Simulation summary

[r2SCAN meta-GGA] SrMg2Ge2 in I4/mmm: highest Γ-point phonon frequency without LO–TO splitting = 281 cm^-1, frequency of the lowest-lying optical mode = 90 cm^-1, frequency of Sr vibrating in phase with its periodic images = 92 cm^-1
[G0W0 from r2SCAN] ordered Hf0.5Zr0.5O2 in Pm: lowest direct QP gap from one-shot GW starting from r2SCAN = 5.93 eV, Eg,dir − Eg (G0W0 on r2SCAN) = 0.33 eV
[a learned potential, on a structure that the potential relaxed and DFT didn't] Hf2Mo2ReCu in C2/m: MLIP-relaxed volume (no DFT relaxation) = 16.80 Å^3/atom, MLIP formation energy (MLIP-relaxed structure, no DFT relaxation) = -0.142 eV atom⁻¹, machine-learned force field energy above the hull of competing phases (MLFF-optimised geometry, not optimised by DFT) = 76 meV/atom
[r2SCAN with spin-orbit coupling] BaHgSbF in P4/nmm: E_inv (r2SCAN, negative for inverted bands) = 0.31 eV
[r2SCAN meta-GGA] tetragonal spinel Zn2GeO4: E_f = -1.75 eV atom⁻¹
[HSE06 hybrid DFT] pyrite-type ZnSe2: calculated minimum direct band gap = 1.93 eV
[DFT (PBEsol)] L21 TiMnCo2: phonon-limited electrical resistivity at 300 K in the lowest-resistivity direction = 13.96 μΩ-cm, average phonon-limited current spin polarization = -24 %, magnitude of the mean phonon-limited current spin polarization = 24 %, maximum spin polarization of the phonon-limited current over all directions = 24 %
[r2SCAN+rVV10] LiSrBi2I in P4/nmm: calculated electronic band gap = 0.00 eV
[r2SCAN meta-GGA] NaSi2BO6 in P43 (remark: without LO-TO splitting): maximum zone-center phonon frequency (no LO-TO splitting) = 1197 cm^-1
[r2SCAN meta-GGA] ordered Li2Ge0.5Si0.5 in Amm2: ρ = 2.41 g/cm3, energy relative to competing phases = 66 meV/atom, energy of cohesion = 2.74 eV atom⁻¹, DOS at EF = 0.20 per eV per atom
[r2SCAN meta-GGA] YIr3Ga2 in P6/mmm: E_f = -0.71 eV atom⁻¹
[r2SCAN meta-GGA] LiMgPdGe in F-43m: ρ = 5.84 g/cm3, energy relative to competing phases = 9 meV/atom, energy of cohesion = 3.35 eV atom⁻¹, DOS at EF = 0.28 per eV per atom
[r2SCAN meta-GGA] Na5(CN2)2(N3) in I4/mmm: r2SCAN-calculated ε_inf = 2.71
[r2SCAN meta-GGA] CsAuSe in Cmcm (remark: without LO-TO splitting): maximum zone-center phonon frequency (no LO-TO splitting) = 228 cm^-1
[r2SCAN+D4] NbNS in Pmmn: energy relative to competing phases = 58 meV/atom
[DFT-LDA] NaVWO6 in P1: volume per atom = 11.4 Å^3/atom
[r2SCAN+D4] Hg2CdCl2F4 in P-3m1: volume per atom = 20.7 Å^3/atom
[DFT (PBE)] Pd5Ga3 in Cmmm: ρ = 10.23 g/cm3, energy relative to competing phases = 23 meV/atom, energy of cohesion = 3.92 eV atom⁻¹, DOS at EF = 0.37 per eV per atom
[r2SCAN+rVV10] In3Ta3O6(BO3)2 in P31m: ρ = 6.87 g/cm3, energy of cohesion = 6.45 eV atom⁻¹
[r2SCAN+rVV10] AuTe2I in Pmma: E_f = -0.12 eV atom⁻¹
[anisotropic Eliashberg theory in PBEsol] TaAu2 in Immm: Tc obtained by solving the anisotropic Eliashberg equations = 0.3 K
[HSE06 hybrid DFT] RbZn2SbTe in I4mm: volume per atom = 30.6 Å^3/atom
[r2SCAN meta-GGA] KZnInBrCl3 in Pnma: volume per atom = 31.0 Å^3/atom
[HSE06 hybrid DFT] KAgMgTe2 in P2/m: calculated minimum direct band gap = 2.32 eV